Simulation summary

(101) surface of α-cristobalite SiO₂ with 4.9 Q³ silanols/nm², band of the O-H stretch of OH bonded to Si (2 modes per cell) at the reacting site before the step O-H* + SiMe2(NMe2)2 → O-SiMe(NMe2)2* + CH4, 1.6 nm² cell; PBEsol (remark: not checked against measurements; rough, from few k-points); IR band intensity per simulation cell (sum over both field directions parallel to the surface) 790 km/mol
Si(111):H with one H on every atop site, band of the symmetric C-H stretch of CH3 bonded to Si (3 modes per cell) at the reacting site after the step Si-H* + SiMe3(NMe2) → Si-SiMe3* + HNMe2, 1.2 nm² cell; r²SCAN+rVV10 (remark: not checked against measurements; this method's intensities are noisy on Si and Ge, and weak ones by twofold or more; the product may have lower forms); infrared intensity per cell for polarization perpendicular to the surface 14 km/mol